Q: What does r2SCAN+rVV10 give for Be-doped rock-salt MgO (4 Be replacing Mg in 16 formula units) (one quasi-random cell, (001) film clamped to the lattice of VN, space group P1, pseudocubic axes a ≤ b) (remark: this method missed its lab check; the film keeps a shear from its dopants' order; r2SCAN+rVV10 missed a lab check of how strain shifts anatase's soft mode)?
A: The b-axis soft-mode frequency is 510 cm⁻¹ and the soft-mode dielectric strength normalised to the sum over all polar phonons (E ∥ a) is 0.13.